First-principles data

When a gold-on-aluminum substitution (Au<sub>Al</sub>) in wurtzite AlN (charge +2, spin 1, about C3v symmetry, nucleus: Al with 4 N at 1.86 to 1.89 Å, 1.89 Å from the atom with the most spin, mean of 6 alike) is calculated with r2SCAN on HSE06 geometries (remark: the isotropic part lacks core polarization), the ²⁷Al isotropic hyperfine coupling constant is -4.58 MHz and the ²⁷Al anisotropic hyperfine constant b (A∥ = a + 2b) is 0.84 MHz.
We ran DD-PBE0 on HSE06 geometries on the tantalum interstitial (Ta<sub>i</sub>) in α-Al<sub>2</sub>O<sub>3</sub> (charge 0, spin 1/2, about C1 symmetry, nucleus: Al with 5 O at 1.84 to 2.09 Å, 2.58 Å from the atom with the most spin) (remark: the isotropic part lacks core polarization) and found that its ²⁷Al isotropic hyperfine coupling constant is -90.0 MHz and its ²⁷Al anisotropic hyperfine constant b (A∥ = a + 2b) is -1.59 MHz.